With GGA-PBEsol, we obtain for FrRuCl2F4 (P-1, no. 2) (remark: not the ground state; doubtful) an average electron effective mass of 1.84 m₀.
With SOGGA, we obtain for ordered In0.5AlGa0.5O3 (Cm, no. 8) an average electron effective mass of 0.29 m₀.
Calculations on NaHSe (C2, no. 5) with r²SCAN yield an average electron effective mass of 0.39 m₀.
Calculations on Mg3Zn3GeO8 (C2/m, no. 12) with r²SCAN yield an average electron effective mass of 0.30 m₀.